monoclinic Mo3S4Se2 (space group Cm, monoclinic), pressurized to 6 GPa
functional: GFN1-xTB (tight binding)
harmonic mean of the directional hole effective masses: 0.781 m_e

wolframite indium niobate, (001)-plane biaxial strain: +2%, cell clamped out of plane
functional: AM05
remark: doubtful
harmonic mean of the directional hole effective masses: 2.041 m_e

Ca2ZnO3 (space group P-3m1)
functional: LDA
harmonic mean of the directional hole effective masses: 0.881 m_e

CsMg2Cd2As3 (space group Pmmm)
functional: r2SCAN
harmonic mean of the directional hole effective masses: 0.340 m_e

tetragonal YAgF4 (space group P4/mmm, tetragonal)
functional: PBEsol
remark: doubtful
harmonic mean of the directional hole effective masses: 7.588 m_e

rhombohedral IrF3 (iridium trifluoride) (space group R-3c, rhombohedral)
functional: WC
harmonic mean of the directional hole effective masses: 2.137 m_e

monoclinic C4S6 (space group P2_1/c, monoclinic), pressurized to 1.5 GPa
functional: r2SCAN+D4
remark: doubtful
harmonic mean of the directional hole effective masses: 1.623 m_e

cubic SrGeCl6 (space group Fm-3m, cubic)
functional: SCAN
remark: doubtful
harmonic mean of the directional hole effective masses: 2.207 m_e

monoclinic C20H12F2N4O4 (space group Cc, monoclinic)
functional: LDA
remark: doubtful: the cells may differ in a second way, such as a distortion that only some of them made, so their differences needn't come from the stated change
harmonic mean of the directional hole effective masses: 7.226 m_e

cubic TiHfBiKO6 (space group F-43m, cubic)
functional: PBEsol
remark: doubtful
harmonic mean of the directional hole effective masses: 1.496 m_e

rhombohedral HfAl2BaO6 (space group R32, rhombohedral)
functional: r2SCAN
harmonic mean of the directional hole effective masses: 1.064 m_e

Sc3Ga2Al3P8 (space group Cmm2)
functional: LDA
harmonic mean of the directional hole effective masses: 1.490 m_e

rhombohedral ZnPb4S5 (space group R-3m, rhombohedral), constrained to the Pb4CdS5 lattice
functional: r2SCAN
harmonic mean of the directional hole effective masses: 0.203 m_e

orthorhombic ZnCs2S2 (space group Ibam, orthorhombic)
functional: PBEsol
remark: doubtful
harmonic mean of the directional hole effective masses: 1.656 m_e

Sr3CaHg4O8 (space group Pm)
functional: r2SCAN
harmonic mean of the directional hole effective masses: 0.729 m_e

Sr5N2Se2 (space group C2/m), +3% biaxial strain in the (001) plane, other dimensions held
functional: PBEsol
harmonic mean of the directional hole effective masses: 1.524 m_e
strain-induced change in total energy: 16.78 meV/atom
avg. in-plane stress (+ = tension): 3.322 GPa

trigonal Zn5BeS5Se (space group P3m1, trigonal)
functional: PBEsol
harmonic mean of the directional hole effective masses: 0.413 m_e
shear modulus (VRH average): 34.81 GPa
aggregate Young's modulus Y (VRH): 90.91 GPa
single-crystal elastic constant C11: 123.7 GPa
single-crystal elastic constant C12: 57.17 GPa

triclinic Ti7HfO16 (space group P1, triclinic), uniaxially strained by +2% along [001]
functional: r2SCAN
harmonic mean of the directional hole effective masses: 1.549 m_e
strain-induced change in total energy: 2.305 meV/atom
uniaxial stress (+ tensile, − compressive): 3.629 GPa

wurtzite lithium bromide, pressurized to 4.5 GPa
functional: LDA
harmonic mean of the directional hole effective masses: 0.827 m_e

C22H25Br2NO2S2Sn (space group P-1)
functional: PBEsol
harmonic mean of the directional hole effective masses: 3.833 m_e

alpha-magnesium sesquicarbide, pressurized to 6 GPa
functional: r2SCAN+rVV10
harmonic mean of the directional hole effective masses: 1.175 m_e
median of the energy distribution of optical transitions: 5.184 eV

tetragonal Zn3Sn2MgO6 (space group P4mm, tetragonal)
functional: PBEsol+D3(BJ)
remark: doubtful: the gap is so narrow that the bands may be inverted
harmonic mean of the directional hole effective masses: 0.781 m_e

cesium sodium scandium chloride double perovskite, (001) plane strained biaxially by -1%
functional: PBEsol
remark: doubtful
harmonic mean of the directional hole effective masses: 1.609 m_e

monoclinic Zn2CaCs2S4 (space group C2/m, monoclinic), uniaxially strained by -1% along [010]
functional: r2SCAN
remark: doubtful
harmonic mean of the directional hole effective masses: 0.870 m_e

monoclinic Mo4Te7Se (space group Cm, monoclinic)
functional: LDA
harmonic mean of the directional hole effective masses: 1.701 m_e

trigonal ZnMgO2 (space group P3m1, trigonal), uniaxially strained by -1.5% along [11-20]
functional: r2SCAN
remark: doubtful
harmonic mean of the directional hole effective masses: 0.894 m_e

tetragonal SnZnRb2Te4 (space group I-42m, tetragonal), uniaxially strained by -1% along [001]
functional: LDA
harmonic mean of the directional hole effective masses: 0.686 m_e

RbAlBiH (space group R3m)
functional: HSE12s
remark: doubtful
harmonic mean of the directional hole effective masses: 0.158 m_e

C2As2F12N2Te4 (space group P21/c)
functional: HSE06+D3(BJ)
remark: doubtful
harmonic mean of the directional hole effective masses: 4.624 m_e

hexagonal NaAlO2 (sodium metaaluminate) (space group P6_3/mmc, hexagonal)
functional: MS2
remark: doubtful
harmonic mean of the directional hole effective masses: 1.055 m_e

hexagonal AlInS3 (space group P6_3/mmc, hexagonal), (10-10) plane strained biaxially by -1%
functional: PBEsol
remark: doubtful
harmonic mean of the directional hole effective masses: 0.685 m_e

tetragonal CdPb4S5 (space group I4, tetragonal)
functional: PBEsol
harmonic mean of the directional hole effective masses: 0.320 m_e
shear modulus (VRH average): 26.92 GPa
aggregate Young's modulus Y (VRH): 69.79 GPa
single-crystal elastic constant C11: 119.7 GPa
single-crystal elastic constant C12: 43.80 GPa